Calculated properties

Calculations on the etch step F(g) → F (on the site's neighbour Si), with the surface's Si-Si parted (the first reaction of F• near the Si-Si back bond of (*Ge)(*Si)(*SiF)SiF; Ge in place of one of the site's Si neighbours) on (2×1) Si(100) with one fluorine atom chemisorbed on each atom of the surface dimers (supercell cross-section 1.18 nm²) with r²SCAN+rVV10 yield a d(Si–F) of the new bond in the product of 1.64 Å. With RPBE//rev-vdW-DF2, we obtain for CoCl(ads) on (Co,Si)-terminated CoSi(100) with preadsorbed Co (20.5 nm⁻²) (cell cross-section 1.17 nm^2) (remark: the same calculation in rev-vdW-DF2 missed its lab check on clean surfaces) a formation energy w.r.t. Co(s) + HCl(g) + H2(g) of -0.87 eV and a weakening of adsorption relative to the clean surface (positive if weaker) of -0.28 eV. With G0W0@ωB97X-D3(BJ)//ωB97X-D3(BJ), we obtain for gaseous PdF(acac) (name: (acetylacetonato)fluoropalladium) (remark: not checked against measurements) a vertical ionization energy from occupied level 13 (counted from the HOMO, degenerate levels as one) of 14.8 eV, a vertical ionization energy from occupied level 14 (counted from the HOMO, degenerate levels as one) of 14.8 eV, a vertical ionization energy from occupied level 15 (counted from the HOMO, degenerate levels as one) of 15.2 eV, a vertical ionization energy from occupied level 16 (counted from the HOMO, degenerate levels as one) of 15.5 eV, a vertical ionization energy from occupied level 17 (counted from the HOMO, degenerate levels as one) of 15.8 eV and a vertical ionization energy from occupied level 18 (counted from the HOMO, degenerate levels as one) of 16.8 eV. Calculations on an unsupported nanowire of diameter 0.86 nm with its axis along [110], made of Nb3Al (triniobium aluminide) (space group Pm-3n, cubic) (24 atoms per unit cell, composition Al6Nb18) with RPBE on rescaled r²SCAN geometries (remark: not checked against measurements) yield an excess energy with respect to bulk at 0 K of 1.049 eV/atom and an excess energy per unit nominal surface area at 0 K of 2.01 J/m².